DFT results

bond-breaking step SiCl2N(CH3)2* → N(CH3)2* + SiCl2* on the Mo/Si-terminated (110) slab of tetragonal MoSi2 by r2SCAN+rVV10//rev-vdW-DF2 (remark: not checked against measurements) → reaction energy with each species adsorbed separately 0.44 eV